When the reaction O-H* + SiMe3(NMe2) → O-SiMe3* + HNMe2 (SiMe3(NMe2) = (dimethylamino)trimethylsilane) on Si(100)-(2×1), with one OH and one H on each dimer, and every OH on the same side of the row (1.18 nm² cell) is calculated with r²SCAN+rVV10, the newly formed Si-O bond length in the product is 1.66 angstrom.
We ran r2SCAN on Ga on B's site in zinc-blende BP (F-43m) (neutral) and found that its Ga–P distance to the 4 nearest P neighbors is 2.19 angstrom and its harmonic gallium–phosphorus stretch constant for the 4 closest phosphorus atoms is 13.2 eV/Å².
We ran ωB97M-V/SMD//B3LYP-D4 on the aqueous cleavage of the Si-O bond of Si(OSi(OH)3)2F-OSi(OH)3 (a cluster model of SiO2) by acid hydrolysis with H3O⁺ (3 further explicit waters, etchant at 1 mol/L, associative path) (remark: this method missed its lab check; in ωB97M-V/SMD it lies below a neighboring minimum, so is no barrier from that side; probably too high, as the hydronium must stay beside the bond) and found that its Gibbs free energy change from the isolated reactants to the second transition state (hydrogen transfer) at 25 °C is 89.0 kJ/mol and its free energy of the third transition state (Si-O bond breaking with hydrogen transfer) with respect to the isolated reactants at 25 °C is 89.1 kJ/mol.
When the first saddle point on the reaction path for In–P bond rupture by HBr in water-solvated InCl2(H2O)-PH2 (cluster model for InP) (3 further explicit waters, etchant at 1 mol/L, its parts already together, a path on which the metal first binds the new group; at this point: In-Br forms) is calculated with ωB97M-V/SMD//B3LYP-D4, the bond order (Wiberg) of the In–P linkage to the departing fragment is 0.93, the IAO charge on the central In atom is 1.01 e, the IAO charge on the leaving P is -0.22 e and the Wiberg index of the developing In···Br bond is 0.23.